DFT results

- ZnInSbSe (space group R3m): DFT-PBEsol heat of formation -0.24 eV atom⁻¹
- RbAsS3 (space group No. 71): DFT-r2SCAN heat of formation -0.61 eV atom⁻¹
- Cu2PbTe3 (space group No. 44): PBEsol+D3 (remark: doubtful: it includes the strain energy of another functional's geometry) heat of formation 0.00 eV atom⁻¹
- WC (space group No. 198): rSCAN heat of formation 0.73 eV atom⁻¹ [experiment: WC (α, P-6m2): formation enthalpy = -9.67 kcal/mol (298.15 K)]